Calculated properties

r²SCAN run on Ag3BrI2(010) surface (space group Imm2), 20.2 Å thick layer finished: average nearest-neighbor distance = 2.734 Å, slab thickness d between the centres of the outermost atoms = 18.36 Å, minimum interatomic distance = 2.686 Å
r²SCAN run on Mg3ZnGa4(100) surface (space group Immm), 4.5 Å thick layer finished: average nearest-neighbor distance = 2.648 Å, slab thickness d between the centres of the outermost atoms = 3.064 Å, minimum interatomic distance = 2.548 Å
HSE run on CsNa2Bi(0001) surface (space group P-3m1), 11.4 Å thick layer finished: average nearest-neighbor distance = 3.373 Å, slab thickness d between the centres of the outermost atoms = 9.210 Å, minimum interatomic distance = 3.218 Å
r²SCAN run on Sc4GaC2Sb(11-20) surface (space group P-6m2), 8.3 Å thick layer finished: average nearest-neighbor distance = 2.322 Å, slab thickness d between the centres of the outermost atoms = 6.641 Å, minimum interatomic distance = 2.124 Å